DFT results

orthorhombic ScHfSi2 (Amm2)
functional: r²SCAN
volume: 17 Å³/atom